DFT results

Calculations on strained SiO2 cluster model Si(OH)2O(SiH2O)2 (ring), Si-O bond of Si(OH)2-O, aqueous cleavage by HF with HCl (extra explicit H2O: 3, etchant: 1 mol/L, preassociated, mechanism: associative) with r²SCAN-D4/SMD//B3LYP-D4 (remark: this method missed its lab check; in ωB97M-V/SMD it lies below a neighboring minimum, so is no barrier from that side; the vibrations don't confirm a saddle) yield a relative Gibbs energy of TS2 (hydrogen transfer, 25 °C, separated reactants as zero) of 41.7 kJ mol⁻¹.